monoclinic Co$_2$Ge$_3$O$_8$ (space group C2/m, no. 12) was studied in r²SCAN+U, where its effective mass of electrons equals 0.36 m_e.
YAsSe (space group I4/mmm) was studied in r²SCAN, where its average Bader charge of Y equals 1.89 e, its average Bader charge of As equals -0.60 e and its average Bader charge of Se equals -1.29 e.